Simulation summary

compound & case & theory & remark & result \\
\hline
CH3CNCH adsorbed on the Al/Ir-terminated IrAl(110) surface & - & r2SCAN+rVV10//rev-vdW-DF2 & the same calculation in rev-vdW-DF2 missed its lab check & formation energy w.r.t. CH4(g) + NH3(g) + H2(g) 3.66 eV \\
O interstitial in low-density amorphous InGaZnO4 (5.24 g/cm³) & at a site where it rests at charge 0 as a peroxide ion, with O bonded to Ga at 1.87 Å, Zn at 2.11 Å, and O bonded to Ga at 1.91 Å, In at 2.54 Å, Fermi level at the conduction band minimum, against ½O2 & HSE06 (relaxed in HSE06) & a learned potential made the glass; not checked against measurements, and a related check on crystals missed; one site in one model & E_form, charge state 0 1.20 eV; E_form, charge state -2 -1.23 eV \\
CH3CHCHCH2 adsorbed on the Ir(211) surface & - & optB88-vdW//rev-vdW-DF2 & the same calculation in rev-vdW-DF2 missed its lab check & E_form using CH4 gas and H2 gas as references 1.29 eV \\
adsorbed Al(N(CH3)2)I on Al3Ti(110) with Al termination & - & optB88-vdW//rev-vdW-DF2 & the same calculation in rev-vdW-DF2 missed its lab check & energy of formation from Al(s), CH4(g), NH3(g), HI(g) and H2(g) -1.61 eV \\
CH2N adsorbed on the Al/Sc-terminated Al3Sc(111) surface & - & r2SCAN+rVV10//rev-vdW-DF2 & the same calculation in rev-vdW-DF2 missed its lab check & formation energy w.r.t. CH4(g) + NH3(g) + H2(g) 1.03 eV \\
N_O in amorphous In-Ga-Zn-O (In:Ga:Zn = 10:1:1) & at an O site originally bonded to In at 2.08 Å, Zn at 2.09 Å, In at 2.11 Å, In at 2.52 Å, Fermi level at the conduction band minimum, against ½N2 and ½O2 & HSE06 & a learned potential made the glass; not checked against measurements, and a related check on crystals missed; one site in one model; may include the glass's own relaxation & E_form, charge state +1 5.06 eV; E_form, charge state -1 4.26 eV \\
NH2N adsorbed on the W(110) surface & - & RPBE//rev-vdW-DF2 & the same calculation in rev-vdW-DF2 missed its lab check & E_form using NH3 gas and H2 gas as references 0.39 eV \\
SiBr adsorbed on Si/Ti-terminated C54-TiSi2(131) (axes a < b < c) & - & RPBE//rev-vdW-DF2 & the same calculation in rev-vdW-DF2 missed its lab check; some starts fell apart, so it may be short-lived & formation energy w.r.t. SiH4(g) + HBr(g) + H2(g) -0.84 eV \\
cyclo[C(CH2)CCHCHCH] adsorbed on Si-terminated ZrSi2(021) (axes c < a < b) & - & rev-vdW-DF2 & this method missed its lab check & E_form using CH4 gas and H2 gas as references 5.56 eV \\
P2 adsorbed on the Rh(111) surface & - & optB88-vdW//rev-vdW-DF2 & the same calculation in rev-vdW-DF2 missed its lab check; a pose with a barely broken bond is lower; some starts fell apart, so it may be short-lived & E_form using PH3 gas and H2 gas as references -3.38 eV \\
Hf(N(CH3)2)(NH2)/HfN(100) (Hf/N-terminated) & - & optB88-vdW//rev-vdW-DF2 & the same calculation in rev-vdW-DF2 missed its lab check; the program warned about an electronic state & ΔE_form (ref. Hf(s), CH4(g), NH3(g), H2(g)) -0.87 eV \\
interstitial O2 in a-Ga2O3 & at a site beside a void where it rests at charge 0 as a triplet O2 molecule, with O bonded to no metal, and O bonded to no metal, Fermi level at the conduction band minimum, against O2 gas & HSE06 (relaxed in HSE06) & a learned potential made the glass; not checked against measurements, and a related check on crystals missed; without dispersion; one site in one model & E_form, charge state 0 1.75 eV; E_form, charge state -1 0.70 eV; E_form, charge state -2 -0.91 eV \\
interstitial F in amorphous In-Zn oxide (In:Zn = 1:5) & at a site where it rests at charge -1 as a fluoride ion, with F bonded to Zn at 2.07 Å, Zn at 2.10 Å, Zn at 2.31 Å, Fermi level at the conduction band minimum, against ½F2 & HSE06 (relaxed in HSE06) & a learned potential made the glass; not checked against measurements; one site in one model & E_form, charge state -1 -2.51 eV \\
O vacancy filled by one H in amorphous In-Ga-Zn oxide, In:Ga:Zn atomic ratio 2:1:1 & mean over 5 sites with 3 In + 1 Zn around the site, Fermi level at the conduction band minimum, against ½O2 and ½H2 & HSE06 & a learned potential made the glass; not checked against measurements; some of its traps are shallow in r2SCAN, and may ionise in a larger cell & E_form, charge state -1 4.75 eV \\
further Si atom added to Mo(110) with an existing Si coverage of 16.9 atoms nm⁻² & 1.12 nm² cell & r2SCAN+rVV10//rev-vdW-DF2 & the same calculation in rev-vdW-DF2 missed its lab check on clean surfaces & E_form using SiH4 gas and H2 gas as references 0.37 eV; shift in adsorption energy vs. the clean surface (positive if weaker) 1.56 eV \\
CH3C(O)O adsorbed on the Ru(10-15) surface & - & optB88-vdW//rev-vdW-DF2 & the same calculation in rev-vdW-DF2 missed its lab check & formation energy w.r.t. CH4(g) + H2O(g) + H2(g) 0.19 eV \\